Calculated properties

compound & symmetry & method & result \\
\hline
C$_{14}$H$_{12}$N$_{2}$O$_{4}$Pb & #2 & r2SCAN+rVV10 & Bader partial charge averaged over N sites -1.23 e; Bader partial charge averaged over H sites 0.18 e; Bader partial charge averaged over Pb sites 1.43 e; Bader partial charge averaged over C sites 0.28 e; Bader partial charge averaged over O sites -1.27 e \\
Ba1 Cu2 Ir1 & #160 & r²SCAN & Bader partial charge averaged over Ba sites 1.25 e; Bader partial charge averaged over Ir sites -1.06 e; Bader partial charge averaged over Cu sites -0.09 e \\
LiScHfS4 & Imma & r²SCAN & Bader partial charge averaged over Li sites 0.89 e; Bader partial charge averaged over Sc sites 1.89 e; Bader partial charge averaged over Hf sites 2.29 e; Bader partial charge averaged over S sites -1.27 e \\
Ca2 Pd5 Sn1 & #107 & r²SCAN & Bader partial charge averaged over Ca sites 1.33 e; Bader partial charge averaged over Pd sites -0.57 e; Bader partial charge averaged over Sn sites 0.21 e \\
Cu7 S2 Se2 & #65 & r²SCAN & Bader partial charge averaged over Cu sites 0.46 e; Bader partial charge averaged over Se sites -0.70 e; Bader partial charge averaged over S sites -0.90 e \\
Cd2 Na2 S1 Se2 & #12 & r2SCAN+rVV10 & Bader partial charge averaged over Na sites 0.86 e; Bader partial charge averaged over Cd sites 0.80 e; Bader partial charge averaged over Se sites -1.03 e; Bader partial charge averaged over S sites -1.26 e \\
C3 Sn2 Zr5 & #166 & r²SCAN & Bader partial charge averaged over Zr sites 1.69 e; Bader partial charge averaged over Sn sites -0.99 e; Bader partial charge averaged over C sites -2.16 e \\
Na2LiUS4 & P2/m & r²SCAN & Bader partial charge averaged over Na sites 0.86 e; Bader partial charge averaged over Li sites 0.91 e; Bader partial charge averaged over U sites 2.18 e; Bader partial charge averaged over S sites -1.20 e \\
F20 O4 Te4 Xe1 & #2 & r2SCAN+rVV10 & Bader partial charge averaged over Xe sites 2.01 e; Bader partial charge averaged over Te sites 3.78 e; Bader partial charge averaged over O sites -1.02 e; Bader partial charge averaged over F sites -0.65 e \\
beta-BiNbO$_{4}$ & - & r²SCAN & Bader partial charge averaged over Bi sites 2.03 e; Bader partial charge averaged over Nb sites 2.86 e; Bader partial charge averaged over O sites -1.22 e \\
Y6GeSe2S3 & C2/m & r²SCAN & Bader partial charge averaged over Y sites 1.73 e; Bader partial charge averaged over Ge sites -2.19 e; Bader partial charge averaged over Se sites -1.56 e; Bader partial charge averaged over S sites -1.70 e \\
Ir1 Se5 Y6 & #12 & r²SCAN & Bader partial charge averaged over Y sites 1.75 e; Bader partial charge averaged over Ir sites -2.95 e; Bader partial charge averaged over Se sites -1.51 e \\
Al1 La1 Ni1 Pd1 & #164 & r²SCAN & Bader partial charge averaged over La sites 1.46 e; Bader partial charge averaged over Ni sites -1.29 e; Bader partial charge averaged over Pd sites -1.51 e; Bader partial charge averaged over Al sites 1.35 e \\
In1 Sb1 Se3 & #62 & r2SCAN+rVV10 & Bader partial charge averaged over In sites 1.22 e; Bader partial charge averaged over Sb sites 1.01 e; Bader partial charge averaged over Se sites -0.75 e \\
Lu1 O3 Sc1 & #185 & r²SCAN & Bader partial charge averaged over Lu sites 2.22 e; Bader partial charge averaged over Sc sites 2.06 e; Bader partial charge averaged over O sites -1.43 e \\
Ag1 B6 Ba7 O18 & #2 & r²SCAN & Bader partial charge averaged over Ag sites 1.22 e; Bader partial charge averaged over Ba sites 1.64 e; Bader partial charge averaged over B sites 2.39 e; Bader partial charge averaged over O sites -1.50 e \\